Computed values

Within r2SCAN+rVV10, C14H17N3 (space group P-1) is found to have a carbon 2p occupation number per atom of 2.8, an occupied C 2p band centre relative to the VBM of -5.27 eV, a hydrogen 1s occupation number per atom of 0.7, an occupied H 1s band centre relative to the VBM of -5.51 eV, a nitrogen 2p occupation number per atom of 3.5 and an occupied N 2p band centre relative to the VBM of -4.25 eV.
Within r2SCAN+rVV10, C27H41NO8S (space group P1) is found to have a V_zz(N) of -11.0 ×10²¹ V/m², a nitrogen electric field gradient (EFG) asymmetry parameter of 0.25, an abs(C_Q) for N of 5.46 MHz, a frequency of the uppermost N NQR line of 4.44 MHz, a V_zz(S) of -20.1 ×10²¹ V/m² and a sulfur electric field gradient (EFG) asymmetry parameter of 0.48.
Within r2SCAN, Sr2MnPt4Ga3 (space group P-4m2) is found to have an abs(C_Q) for Mn of 13.4 MHz and a frequency of the uppermost Mn NQR line of 4.01 MHz.
Within r2SCAN, HoNi4Au (space group F-43m) (remark: metallic, and in good metals electrons carry most of the heat) is found to have a K/μ of 2.22, a P-wave velocity V_P of 4.67 km s⁻¹, a speed of sound (transverse waves) of 2.48 km s⁻¹, a Debye sound velocity v_D of 2.77 km s⁻¹, a Debye temperature T_D of 345 K and a κ_min of 0.94 W/(m·K).
Li2MnCl4 (space group Imma) was studied in r2SCAN+U, where its largest local spin moment inside an integration sphere equals 4.49 Bohr magnetons and its energy difference E_non-AM − E_AM between the most stable non-altermagnetic and altermagnetic orders equals -1.4 meV per magnetic atom.
YVO3 (space group C2/c) was studied in r2SCAN+U shifted to the HSE06 gap, where its refractive index n (λ → ∞) equals 2.14, its high-frequency relative permittivity equals 4.57, its index of refraction at 589 nm equals 2.22, its Δn(λ → ∞) equals 0.077, its Δn at 589 nm equals 0.100 and its V-number equals 14.
Within r2SCAN, TiAl2Ge (space group I4/mmm) is found to have an E_form of -0.4 eV per atom.
Within r2SCAN, Sc5S6 (space group C2/m) is found to have a Fermi-level DOS projected onto Sc 3d orbitals (per eV per Sc atom) of 0.81 and a Fermi-level DOS projected onto S 3p orbitals (per eV per S atom) of 0.066.
WFe5Al2 (space group I4/mmm) was studied in r2SCAN, where its worst-axis ρ_0λ equals 25.0 ×10⁻¹⁶ Ω m².
Within r2SCAN, Zr6CoIn2 (space group P-62m) is found to have an elastic constant C11 of 172 GPa, an elastic constant C12 of 75.8 GPa, an elastic constant C13 of 69.4 GPa, an elastic constant C33 of 173 GPa and an elastic constant C44 of 54.5 GPa.
Within r2SCAN + SOC, TiWMnFe (space group F-43m) is found to have a magnetocrystalline anisotropy coefficient of 2.11 MJ/m³ and a magnetocrystalline anisotropy (MCA) of 0.69 meV per magnetic atom.
Within r2SCAN, MgAuZn (space group P6_3/mmc) is found to have a V_zz(Mg) of -0.27 ×10²¹ V/m², a magnesium electric field gradient (EFG) asymmetry parameter of 0.00, an abs(C_Q) for Mg of 1.32 MHz, a frequency of the uppermost Mg NQR line of 0.396 MHz, a V_zz(Zn) of 6.28 ×10²¹ V/m² and a zinc electric field gradient (EFG) asymmetry parameter of 0.00.